Simulation summary

LiMg2Ga in Fm-3m (r2SCAN-relaxed structure) was studied in PBEsol + Boltzmann transport with a constant mean free path (remark: the same calculation in r2SCAN missed its lab check), where its ordinary R_H at 295 K (low-field limit, negative if electron-like) equals -0.527 ×10⁻¹⁰ m³/C.
the BF2-OSi(OH)3 + OH⁻ reaction in water (B–O cleavage, borosilicate glass cluster model) (with 3 extra explicit water molecules and 1 M etchant, via an associative route) was studied in ωB97M-V/SMD//B3LYP-D4 (remark: this method missed its lab check), where its reactant-complex free energy at 25 °C, referenced to the free reactants equals -24.1 kJ/mol, its G_rel of the intermediate (adduct, 25 °C, separated reactants as reference) equals -114.9 kJ/mol and its Gibbs free energy change from the separated reactants to the product complex at 25 °C equals -110.8 kJ/mol.
Within transition-state theory on optB88-vdW//r2SCAN+rVV10 (no better than guessing on published processes), the initial uptake of tricarbonyl(cycloheptatriene)molybdenum after the inhibitor trimethoxy(propyl)silane (100 Pa; a full layer wherever it stays) on bare W(110) vs. amorphous Si3N4, NH2 and NH densities 4.3 and 4.3 nm⁻² (precursor gas at 10 Pa) (remark: r2SCAN+rVV10 missed its lab check on sticking probabilities; first steps on ideal surfaces, not a film's selectivity; one patch of a glass that a learned potential made; the slab has a lower form; this approach missed its lab check on selectivity) is found to have a log10 of the W(110)/Si3N4 uptake rate ratio at 150 °C of 1.1.
An H atom (neighbours Zn at 1.72 Å (which has 4 O), Zn at 1.89 Å (5 O); nearest O at 2.04 and 2.38 Å) with the most spin in its sphere at interstitial H (charge 0; as H on metal; nearest metals Zn at 1.7 Å, Zn at 1.9 Å, Zn at 2.7 Å, In at 3.0 Å and Zn at 3.1 Å) in a-InGaZnO (In:Ga:Zn = 3:1:2) was studied in LAK on r2SCAN geometries (remark: a learned potential made the glass; the structure isn't a minimum in HSE06; this form is never the stable one in HSE06), where its l = 0 component of the spin population in the atom's PAW augmentation sphere equals 0.216 electrons.